DFT results

## AgInGe2O6 (No. 148), (11-20) surface plane, 7.8 Å thick
AM05 results
ionization energy: 6.28 eV

## Sr2Ca2Sb2O (No. 44), V_Sr^0 defect (10-fold site), 35-atom supercell, referenced to the pure elements
DFT (PBE) results
remark: doubtful: it includes the strain energy of another functional's geometry
defect formation energy: 3.93 eV

## In2S3 (No. 166), two-dimensional crystal, 2 monolayers
r²SCAN+D4 results
theoretical smallest direct gap: 1.538 eV
lab value: bulk In2S3 (β, tetragonal, spinel type, I41/amd): smallest direct gap 2.03 eV

## ScIn2GaN4 (No. 156), V_In^0 defect (site 1 of 2), supercell size: 32 atoms
DFT (PBEsol) results
theoretical widest gap near the Fermi level: 0.303 eV
theoretical gap between filled and empty levels: 0.000 eV

## TiMo (No. 65), V_Mo^0 defect, supercell size: 32 atoms
DFT (PBEsol) results
density of states within about 0.4 eV of the Fermi level: 1.112 states/eV per atom

## K2Hg2BiSb (P-6m2), In substituting for Hg (next to 3 Sb), 1 in 8
PET-OMat-S (machine-learned potential) results
substitution energy: 0.22 eV

## Ba3GaN3 (P63/m), (0001) surface, 11.4 Å film
PET-MAD-S 1.6 (machine-learned potential) results
surface energy: 0.47 J/m2

## hexagonal BaTiO3
PBE0 results
theoretical widest gap near the Fermi level: 3.935 eV
theoretical gap between filled and empty levels: 3.935 eV
lab value: BaTiO3 (tetragonal, P4mm): band gap 3.2 eV

## CdMnTe2 (No. 8), Te_i^0 defect, supercell size: 32 atoms
r2SCAN meta-GGA results
net spin moment of the cell: 0.000 μB
largest spin moment on one atom: 4.316 μB

## MgZnGe4O10 (No. 38), V_O^0 defect (site 6 of 6), supercell size: 48 atoms
r2SCAN meta-GGA results
theoretical widest gap near the Fermi level: 2.345 eV
theoretical gap between filled and empty levels: 2.345 eV

## WVSe2S2, two-dimensional crystal
r2SCAN meta-GGA results
energy of formation: -0.81 eV/atom

## Si2GeC (No. 115)
DFT (PBE) results
volume: 15.3 Å³/atom